Computed values

Calculations on Pt$_2$Cu$_5$ (C2/c, monoclinic) with GGA-PBEsol (remark: without LO-TO splitting) yield a highest Γ-point phonon frequency of 242 cm⁻¹.

Calculations on YNiCuZn (R3m, rhombohedral) with GGA-PBEsol (remark: without LO-TO splitting) yield a highest Γ-point phonon frequency of 248 cm⁻¹.

Calculations on Ta3Mo2 (I4/mmm) with GGA-PBEsol (remark: without LO-TO splitting) yield a highest Γ-point phonon frequency of 234 cm⁻¹.

With PET-OMat-S (machine-learned potential), we obtain for FePt$_4$Pd$_4$ (I4/mmm, tetragonal) (remark: without LO-TO splitting) a highest Γ-point phonon frequency of 186 cm⁻¹.

With GGA-PBEsol, we obtain for HfZrCoSi$_2$ (C2/m, monoclinic) (remark: without LO-TO splitting) a highest Γ-point phonon frequency of 432 cm⁻¹.

Calculations on ScRu$_3$Sn$_2$ (P-3m1, trigonal) with MACE-MPA-0 (machine-learned potential) (remark: without LO-TO splitting) yield a highest Γ-point phonon frequency of 242 cm⁻¹.

With SevenNet-l3i5 (machine-learned potential), we obtain for orthorhombic rubidium palladium platinum oxide (Rb2PdPtO4) (Amm2) (remark: without LO-TO splitting) a highest Γ-point phonon frequency of 614 cm⁻¹.

Calculations on Ca$_2$Pd$_6$Sb (C2/m, monoclinic) with GGA-PBEsol (remark: without LO-TO splitting) yield a highest Γ-point phonon frequency of 263 cm⁻¹.